- BaSrTi2O6 (space group No. 38), (001) plane strained biaxially by +1.5%: PET-OMat-S (machine-learned potential) strain energy per atom 5.527 meV atom⁻¹, mean in-plane stress σ_∥ (positive = tensile) 4.410 GPa
- ScZnAlO4 (space group No. 160), (0001)-plane biaxial strain: -3%, cell clamped out of plane: PW91 strain energy per atom 26.65 meV atom⁻¹, mean in-plane stress σ_∥ (positive = tensile) -13.73 GPa
- Sc2Ga2Al3N7 (space group No. 8), (001)-plane biaxial strain: -3.6%, cell clamped out of plane: GGA-PBEsol strain energy per atom 48.73 meV atom⁻¹, mean in-plane stress σ_∥ (positive = tensile) -24.54 GPa
- Ba2TiVO6 (space group No. 123), uniaxial strain ε = +2% along [001]: SevenNet-0 (machine-learned potential) strain energy per atom 1.366 meV atom⁻¹, tension-positive uniaxial stress 0.836 GPa
- TaNb3As2P2 (space group No. 8), (001) plane strained biaxially by -1%: MACE-MPA-0 (machine-learned potential) strain energy per atom 3.610 meV atom⁻¹, mean in-plane stress σ_∥ (positive = tensile) -3.573 GPa
- Sb2Te3 (space group Pnma), +2% biaxial strain in the (100) plane: PBE+D3(BJ) strain energy per atom 4.913 meV atom⁻¹, mean in-plane stress σ_∥ (positive = tensile) 1.222 GPa
- NaYBi6 (space group P4/mmm), -1% biaxial strain in the (001) plane: PET-OMAD-S (machine-learned potential) strain energy per atom 0.667 meV atom⁻¹, mean in-plane stress σ_∥ (positive = tensile) -0.367 GPa
- FeNi7 (space group No. 65), uniaxial strain ε = -1.2% along [001]: PET-OMat-S (machine-learned potential) strain energy per atom 1.321 meV atom⁻¹, tension-positive uniaxial stress -3.312 GPa
- PdCo5 (space group No. 187), (11-20)-plane biaxial strain: +2.4%, cell clamped out of plane: MEAM (force field) strain energy per atom 19.61 meV atom⁻¹, mean in-plane stress σ_∥ (positive = tensile) 10.43 GPa
- YSc4N5 (space group No. 12), (001) plane strained biaxially by +1%: DFT-LDA strain energy per atom 3.502 meV atom⁻¹, mean in-plane stress σ_∥ (positive = tensile) 4.648 GPa
- Sc2Se3 (space group No. 62), (100)-plane biaxial strain: +2%, cell clamped out of plane: PET-OMat-S (machine-learned potential) strain energy per atom 7.948 meV atom⁻¹, mean in-plane stress σ_∥ (positive = tensile) 2.816 GPa
- Cd6HgTe7 (space group No. 160), uniaxial strain ε = +1.5% along [0001]: GGA-PBE strain energy per atom 1.193 meV atom⁻¹, tension-positive uniaxial stress 0.712 GPa
- Ge3C (space group No. 12), (010)-plane biaxial strain: +2%, cell clamped out of plane: SevenNet-0 (machine-learned potential) strain energy per atom 4.506 meV atom⁻¹, mean in-plane stress σ_∥ (positive = tensile) 1.951 GPa
- In2Ga2SeTe3 (space group No. 42), (001)-plane biaxial strain: -2.25%, cell clamped out of plane: GGA-PBE strain energy per atom 5.967 meV atom⁻¹, mean in-plane stress σ_∥ (positive = tensile) -1.490 GPa
- gray As, uniaxial strain ε = +1.2% along [1-100]: PBE+D4 strain energy per atom 1.127 meV atom⁻¹, tension-positive uniaxial stress 1.408 GPa
- 19H-SiC (space group P3m1), +2.4% biaxial strain in the (0001) plane, other dimensions held: CHGNet 0.3.0+D3(BJ) (machine-learned potential) strain energy per atom 16.68 meV atom⁻¹, mean in-plane stress σ_∥ (positive = tensile) 10.04 GPa
- InGaO3 (space group No. 8), (100) plane strained biaxially by +3%: PET-OMAD-S (machine-learned potential) strain energy per atom 12.69 meV atom⁻¹, mean in-plane stress σ_∥ (positive = tensile) 4.989 GPa
- η-AuSn4 (space group No. 68), (010)-plane biaxial strain: +1.5%, cell clamped out of plane: PET-MAD-S 1.6 (machine-learned potential) strain energy per atom 4.329 meV atom⁻¹, mean in-plane stress σ_∥ (positive = tensile) 1.743 GPa
- MnVO4 (space group Cmmm), -1% biaxial strain in the (001) plane: PET-OMat-S (machine-learned potential) strain energy per atom 1.979 meV atom⁻¹, mean in-plane stress σ_∥ (positive = tensile) -3.226 GPa
- Al2ScN3 (space group No. 156), uniaxial strain ε = +3% along [1-100]: PET-MAD-S 1.6 (machine-learned potential) strain energy per atom 7.345 meV atom⁻¹, tension-positive uniaxial stress 6.753 GPa
- Ga4TeSe2S (space group No. 160), uniaxial strain ε = -2.25% along [11-20]: PBE+D3(BJ) strain energy per atom 3.515 meV atom⁻¹, tension-positive uniaxial stress -1.959 GPa
- Ru4GeSi3 (space group No. 146), (0001) plane strained biaxially by +3%: GGA-PBEsol strain energy per atom 30.82 meV atom⁻¹, mean in-plane stress σ_∥ (positive = tensile) 11.97 GPa
- Na2KS3 (space group No. 38), uniaxial strain ε = +0.75% along [100]: PET-OMAD-S (machine-learned potential) strain energy per atom 0.128 meV atom⁻¹, tension-positive uniaxial stress 0.219 GPa
- YSiGeNbS8 (space group No. 119), (001) plane strained biaxially by -2%: GGA-PBE strain energy per atom 7.141 meV atom⁻¹, mean in-plane stress σ_∥ (positive = tensile) -2.689 GPa